First-principles data

Task: estimate the MACE-MPA-0 (machine-learned potential) result for InAl7N5AsP2 (space group Pm).
Answer: polycrystalline longitudinal sound velocity 7.266 km/s, polycrystalline transverse sound velocity 3.696 km/s and elastic-constant Debye temperature T_D 503.3 K

Task: estimate the PET-MAD-S 1.6 (machine-learned potential) result for KAgSiF6 (space group P312).
Answer: ΔE_f -2.93 eV atom⁻¹